Simulation summary

harmonic transition-state theory on RPBE//rev-vdW-DF2 run on the reaction NC(O)O* → NCO* + O* on Cu(111) finished: 200 °C forward rate constant, log10(k/s⁻¹) = 8.8, 300 °C forward rate constant, log10(k/s⁻¹) = 9.5, 400 °C forward rate constant, log10(k/s⁻¹) = 10.0, log10 of the site-normalized backward rate constant in s⁻¹ at unit coverages, 300 °C = 1.7